Within LAK on r2SCAN geometries, a Ga atom (neighbours O at 1.86, 1.87 and 1.87 Å; H at 1.53 Å; nearest metal Ga at 2.95 Å; 1.53 Å from the defect) at an O vacancy holding one H (charge 0; as H on metal; the missing O was bonded to 3 Ga; nearest metals Ga at 1.8 Å, Ga at 2.0 Å, Ga at 2.1 Å, Ga at 3.2 Å and Ga at 3.4 Å) in a-Ga2O3 (remark: not checked against measurements; a learned potential made the glass; the isotropic part lacks core polarization; this form is never the stable one in HSE06) is found to have an isotropic ⁶⁹Ga hyperfine coupling of 222 MHz, a principal ⁶⁹Ga hyperfine value (smallest in size) of 209 MHz, a principal ⁶⁹Ga hyperfine value (middle in size) of 211 MHz and a principal ⁶⁹Ga hyperfine value (largest in size) of 247 MHz.
A Ga atom (neighbours O at 1.84, 1.86 and 1.86 Å; nearest metal Ga at 2.85 Å; 1.84 Å from the defect) with the most spin in its sphere at an O vacancy holding one H (charge 0; as H on metal; the missing O was bonded to 3 Ga; nearest metals Ga at 1.8 Å, Ga at 1.8 Å, Ga at 2.0 Å, Ga at 3.5 Å and Zn at 3.5 Å) in amorphous multicomponent oxide with In, Ga and Zn cations in a mole ratio of 1:3:2 was studied in LAK on r2SCAN geometries (remark: not checked against measurements; a learned potential made the glass; it may ionize in a larger cell; the isotropic part lacks core polarization; this form is never the stable one in HSE06), where its isotropic ⁶⁹Ga hyperfine coupling equals 1580 MHz, its principal ⁶⁹Ga hyperfine value (smallest in size) equals 1519 MHz, its principal ⁶⁹Ga hyperfine value (middle in size) equals 1522 MHz and its principal ⁶⁹Ga hyperfine value (largest in size) equals 1698 MHz.
A Ga atom (neighbours O at 1.84, 1.85, 1.87 and 1.87 Å; nearest metal Zn at 2.80 Å; 5.1 Å from the defect) at an O vacancy (charge +1; the missing O was bonded to 3 Ga; nearest metals Ga at 2.0 Å, Ga at 2.4 Å, Ga at 2.5 Å, Ga at 3.1 Å and Zn at 3.5 Å) in a-GaZnO (Ga:Zn = 5:1) was studied in DFT-r2SCAN (remark: not checked against measurements; a learned potential made the glass; this method's Ga and In couplings were 30 to 70% too small in two measured radicals; the isotropic part lacks core polarization; this form is never the stable one in HSE06), where its isotropic ⁶⁹Ga hyperfine coupling equals 111 MHz, its principal ⁶⁹Ga hyperfine value (smallest in size) equals 107 MHz, its principal ⁶⁹Ga hyperfine value (middle in size) equals 108 MHz and its principal ⁶⁹Ga hyperfine value (largest in size) equals 117 MHz.
A Ga atom (neighbours O at 1.84, 1.84 and 1.88 Å; nearest metal Zn at 2.93 Å; 1.91 Å from the defect) with the most spin in its sphere at an O vacancy (charge +1; the missing O was bonded to 1 In, 1 Ga and 2 Zn; nearest metals Ga at 1.9 Å, Zn at 2.3 Å, In at 2.4 Å, Zn at 2.4 Å and In at 3.6 Å) in a-InGaZnO4 was studied in HSE06 on r2SCAN geometries (remark: not checked against measurements; a learned potential made the glass; it may ionize in a larger cell; this method's Ga and In couplings were 30 to 70% too small in two measured radicals; the isotropic part lacks core polarization; this form is never the stable one in HSE06), where its isotropic ⁶⁹Ga hyperfine coupling equals 2453 MHz, its principal ⁶⁹Ga hyperfine value (smallest in size) equals 2380 MHz, its principal ⁶⁹Ga hyperfine value (middle in size) equals 2381 MHz and its principal ⁶⁹Ga hyperfine value (largest in size) equals 2598 MHz.
A Ga atom (neighbours O at 1.82, 1.84, 1.84 and 1.95 Å; nearest metal Ga at 2.89 Å; 3.9 Å from the defect) at an O vacancy (charge +1; the missing O was bonded to 2 Ga and 1 Zn; nearest metals Ga at 1.8 Å, Zn at 2.0 Å, Ga at 2.7 Å, Ga at 3.5 Å and Ga at 3.6 Å) in a-GaZnO (Ga:Zn = 1:1) was studied in LAK on r2SCAN geometries (remark: not checked against measurements; a learned potential made the glass; the isotropic part lacks core polarization; this form is never the stable one in HSE06), where its isotropic ⁶⁹Ga hyperfine coupling equals 14.9 MHz, its principal ⁶⁹Ga hyperfine value (smallest in size) equals 14.2 MHz, its principal ⁶⁹Ga hyperfine value (middle in size) equals 15.0 MHz and its principal ⁶⁹Ga hyperfine value (largest in size) equals 15.5 MHz.
A Ga atom (neighbours O at 1.81, 1.85, 1.90 and 2.00 Å; nearest metal Ga at 2.98 Å; 2.03 Å from the defect) at an O vacancy (charge +1; the missing O was bonded to 1 In and 2 Ga; nearest metals Ga at 1.8 Å, Ga at 2.0 Å, In at 2.1 Å, Ga at 3.6 Å and Ga at 3.6 Å) in a-InGaO (In:Ga = 1:5) was studied in HSE06 on r2SCAN geometries (remark: not checked against measurements; a learned potential made the glass; this method's Ga and In couplings were 30 to 70% too small in two measured radicals; the isotropic part lacks core polarization; this form is never the stable one in HSE06), where its isotropic ⁶⁹Ga hyperfine coupling equals 52.6 MHz, its principal ⁶⁹Ga hyperfine value (smallest in size) equals 44.9 MHz, its principal ⁶⁹Ga hyperfine value (middle in size) equals 46.2 MHz and its principal ⁶⁹Ga hyperfine value (largest in size) equals 66.9 MHz.
Within HSE06 on r2SCAN geometries, a Ga atom (neighbours O at 1.83, 1.90 and 1.90 Å; nearest metal Zn at 2.93 Å; 1.81 Å from the defect) with the most spin in its sphere at an O vacancy (charge +1; the missing O was bonded to 2 Ga and 1 Zn; nearest metals Ga at 1.8 Å, Zn at 2.2 Å, Ga at 2.3 Å, Zn at 3.1 Å and Ga at 3.1 Å) in amorphous multicomponent oxide with In, Ga and Zn cations in a mole ratio of 1:3:6 (remark: not checked against measurements; a learned potential made the glass; it may ionize in a larger cell; this method's Ga and In couplings were 30 to 70% too small in two measured radicals; the isotropic part lacks core polarization; this form is never the stable one in HSE06) is found to have an isotropic ⁶⁹Ga hyperfine coupling of 2781 MHz, a principal ⁶⁹Ga hyperfine value (smallest in size) of 2709 MHz, a principal ⁶⁹Ga hyperfine value (middle in size) of 2710 MHz and a principal ⁶⁹Ga hyperfine value (largest in size) of 2924 MHz.
Within DFT-r2SCAN, a Ga atom (neighbours O at 1.84, 1.90 and 1.91 Å; nearest metal Ga at 2.82 Å; 1.92 Å from the defect) with the most spin in its sphere at an O vacancy holding one H (charge 0; as H on metal; the missing O was bonded to 3 Ga; nearest metals Ga at 1.7 Å, Ga at 1.9 Å, Ga at 2.2 Å, Zn at 3.1 Å and Ga at 3.1 Å) in a-GaZnO (Ga:Zn = 2:1) (remark: not checked against measurements; a learned potential made the glass; this method's Ga and In couplings were 30 to 70% too small in two measured radicals; the isotropic part lacks core polarization; this form is never the stable one in HSE06) is found to have an isotropic ⁶⁹Ga hyperfine coupling of 2458 MHz, a principal ⁶⁹Ga hyperfine value (smallest in size) of 2390 MHz, a principal ⁶⁹Ga hyperfine value (middle in size) of 2391 MHz and a principal ⁶⁹Ga hyperfine value (largest in size) of 2591 MHz.